First-principles data

BiAs₃ (R3̄m, rhombohedral), neutral arsenic-site vacancy, supercell of 32 atoms / HSE06 / density of states within about 0.4 eV of the Fermi energy 0.184 states/eV per atom
Cu₂In₃ (P3̄m1, trigonal) / N12 / density of states within about 0.4 eV of the Fermi energy 0.343 states/eV per atom
Ti₂Co₃Sn₂ (R3m, rhombohedral), cobalt-site iron (site 2 of 3), on 1 of 12 sublattice sites / LDA / density of states within about 0.4 eV of the Fermi energy 0.661 states/eV per atom / spin polarization around the Fermi energy 19.19 % / net μ_spin per cell 3.217 μ_B / max. atomic spin moment m_s 0.576 μ_B
VPd9Zn2 (P4/mmm) / LDA / density of states within about 0.4 eV of the Fermi energy 0.896 states/eV per atom
TiRuTaVO8 (Imm2) / PBEsol / density of states within about 0.4 eV of the Fermi energy 0.384 states/eV per atom / highest Γ-point phonon frequency of the simulation cell 755.9 cm-1 / max. atomic spin moment m_s 0.419 μ_B
RuPtNi₂Si₈ (P1̄, triclinic) / PBEsol / density of states within about 0.4 eV of the Fermi energy 0.257 states/eV per atom
silver orthoarsenate (P4̄3n, cubic), arsenic-site sodium, on 1 of 4 sublattice sites / HISS / density of states within about 0.4 eV of the Fermi energy 0.314 states/eV per atom
TiAlV₂C₄ (P1̄, triclinic), neutral aluminum-site vacancy, supercell of 32 atoms / PBEsol / density of states within about 0.4 eV of the Fermi energy 0.318 states/eV per atom
PdAu₉Ag₂ (P4/mmm, tetragonal), neutral gold-site vacancy (site 3 of 4), supercell of 24 atoms / WC / density of states within about 0.4 eV of the Fermi energy 0.306 states/eV per atom
Y₂Cu₂Te (P6̄m2, hexagonal) / r²SCAN / density of states within about 0.4 eV of the Fermi energy 0.614 states/eV per atom
Sc₃Zr₅N₈ (R3̄m, rhombohedral), nitrogen-site oxygen (next to 3 Sc and 3 Zr), on 1 of 16 sublattice sites / HSE06 / density of states within about 0.4 eV of the Fermi energy 0.232 states/eV per atom
ScAuSi (P6̄m2, hexagonal) / r²SCAN (remark: doubtful: the average over energy may be far from the value at the Fermi level itself, and can even change the other way) / density of states within about 0.4 eV of the Fermi energy 0.386 states/eV per atom